{"formula": "diamond cubic Si", "sg": "Fd-3m", "case": "interstitial Re, charge -1, spin 1, about Td symmetry, nucleus: Si with 4 Si at 2.35 to 2.36 Å, 8.17 Å from the atom with the most spin, mean of 12 alike", "xc": "DFT-HSE06", "remark": "sensitive to the k-mesh; the isotropic part lacks core polarization", "²⁹Si isotropic hyperfine coupling constant [MHz]": -3.50, "anisotropic ²⁹Si hyperfine constant b (A∥ = a + 2b) [MHz]": -0.22}